DFT-PBEsol run on Al4CuPt (P4/mmm) finished: lowest optical phonon at the zone centre (negative if imaginary) = 128.8 cm⁻¹
HSE06@PBE run on LaNaTe2 (R-3m), (10-10) facet, 7.9 Å slab finished: electron affinity = 3.03 eV